According to PBE0, tetragonal CsNb2HO5 (I41md) has a V/N of 16 A^3/atom. At the PBEsol level, BaSmO(BO3) (P-6m2) shows a V/N of 15 A^3/atom.